First-principles data

When rhombohedral Cd₂AsPSe₆ (R3, no. 146) is calculated with rev-vdW-DF2, the calculated bandgap energy is 0.94 eV.
We ran MACE-MPA-0 (machine-learned potential) on the (100) surface of MnFeB2 (Pmn21) (4.4 Å film) and found that its surface formation energy is 2.84 J/m^2.
We ran PET-OMat-S+D3(BJ) (machine-learned potential) on a neutral Se-on-S antisite (Se_S) in triclinic W₂SSe₃ (P1̄, no. 2) (supercell size: 24 atoms, reference: pure elements) and found that its E_form is 0.61 eV.
When a neutral Zr-on-Ni antisite (Zr_Ni) in CuAl2-type NiZr₂ (supercell size: 24 atoms, chemical potential limit: Ni-rich) is calculated with PW91 (remark: doubtful: it includes the strain energy of another functional's geometry), the E_form is 2.65 eV.
When a bcc indium(001) slab (11.4 Å thick film) is calculated with r2SCAN meta-GGA (remark: doubtful: it includes the strain energy of another functional's geometry), the surface formation energy is 0.43 J/m^2. Experimentally, In (phase not stated) has a mean surface energy of 0.674 J/m² (high temperature, printed temperature unit doubtful).
When a neutral Pd-on-Ni antisite in PdNiSi2 (Pmn21) (32-atom cell) is calculated with DFT (PBEsol), the DOS within ~0.4 eV of E_F is 0.282 states/eV per atom.
We ran PBE0@PBE on a sheet of HfZr2S6 and found that its calculated bandgap energy is 2.89 eV.
When a 2D slab of monoclinic aluminum monoselenide (AlSe) (C2/m, no. 12) (1-layer slab) is calculated with rev-vdW-DF2, the ΔH_f is -0.61 eV/atom.
When cubic Li₃Na₅O₄ (P4̄3m, no. 215) is calculated with DFT (PBE), the highest Gamma-point phonon wavenumber of the calculated cell is 429.3 cm⁻¹.
When a neutral missing C atom (v_C) in cubic Mg₃CTe (Pm3̄m, no. 221) (35-site supercell) is calculated with DFT (PBE) (remark: doubtful), the calculated widest DOS gap near the Fermi level E_F is 0.719 eV.
When a rhombohedral AlGaO₃(0001) slab (R3̄, no. 148) (17.9 Å thick film) is calculated with PBE+D3, the electron affinity χ is 3.12 eV.
When As on the S site (As_S) in a sheet of germanium monosulfide (GeS) (1/16 substitution) is calculated with HSE06 hybrid DFT, the calculated widest DOS gap near the Fermi level E_F is 1.220 eV, the calculated energy gap between occupied and unoccupied states is 0.103 eV and the maximum spin magnetic moment on a single atom is 0.135 μB.